{"compound": "BaRuO₃ (barium ruthenate)", "space_group": "P2₁/m, no. 11", "system": "on the lattice of SrRuO3", "method": "HSEsol", "elastic Debye temperature θ_D [K]": 466.5}
{"compound": "cobalt platinum germanide (Co₃PtGe₄)", "space_group": "C2/m, no. 12", "method": "hybrid DFT (HSE06)", "E_f [eV per atom]": -0.1}
{"compound": "Cu₃CS₄", "space_group": "I-42m, no. 121", "system": "+1% uniaxial strain along [001]", "method": "PET-MAD-S 1.6 (machine-learned potential)", "cell volume per atom [A^3/atom]": 15}
{"compound": "C2H2BClF3N", "space_group": "P-1", "system": "at 0.5 GPa", "method": "rVV10", "calculated band gap [eV]": 4.4}
{"compound": "CoAsO₄", "space_group": "C2/m, no. 12", "method": "RPA@r2SCAN", "structural energy difference relative to the P2/m form [meV per atom]": -1.24}
{"compound": "Ba₄ZrTaRu₂O₁₂", "space_group": "R-3m, no. 166", "system": "-0.5% biaxial strain in the (0001) plane", "method": "DFT (PBEsol)", "net magnetic moment μ [Bohr magnetons per atom]": 0.1}
{"compound": "magnesium tin selenide (Mg₂SnSe₄)", "space_group": "I-42m, no. 121", "method": "WC", "hole effective mass (harmonic mean over directions) [mₑ]": 0.531}
{"compound": "yttrium scandium indium nitride (YScIn₂N₄)", "space_group": "I-4m2, no. 119", "method": "hybrid DFT (HSE06)", "calculated direct gap E_g,dir [eV]": 2.430, "median energy of optical excitations [eV]": 6.562}